Crystal  Symmetry  Case  Method  Result
MgNSc₂  R3̄m, No. 166  -  vdW-DF  DOS near EF (about ±0.2 eV) 0.727 states/eV per atom; average Fermi velocity 2.437 10⁵ m/s
BIn₂NSb₂  Cm, No. 8  -  r²SCAN+SOC  DOS near EF (about ±0.2 eV) 0.152 states/eV per atom
ZrTiNi2Ge4  P4mm  at 5 GPa  hybrid DFT (HSE06)  DOS near EF (about ±0.2 eV) 0.424 states/eV per atom
Lu2ZrN2  R-3m  -  rVV10  DOS near EF (about ±0.2 eV) 0.494 states/eV per atom; arithmetic mean of the Voigt and Reuss shear moduli 39.89 GPa; E_Hill 108.4 GPa; elastic modulus C11 269.3 GPa; elastic modulus C12 68.21 GPa; elastic modulus C13 60.26 GPa
GaGeTa₂  R3m, No. 160  -  hybrid DFT (HSE06)  DOS near EF (about ±0.2 eV) 0.501 states/eV per atom; average Fermi velocity 6.117 10⁵ m/s
C₂InSiV₄  P6̄m2, No. 187  -  DFT-PBEsol  DOS near EF (about ±0.2 eV) 0.582 states/eV per atom; arithmetic mean of the Voigt and Reuss shear moduli 122.0 GPa; E_Hill 302.0 GPa; elastic modulus C11 332.8 GPa; elastic modulus C12 97.30 GPa; elastic modulus C13 136.9 GPa
SnGe3  R3m  +1.5% biaxial strain in the (0001) plane  optB88-vdW  DOS near EF (about ±0.2 eV) 0.080 states/eV per atom
CuNiP₂Sr₂  P6̄m2, No. 187  -  r²SCAN+rVV10  DOS near EF (about ±0.2 eV) 0.358 states/eV per atom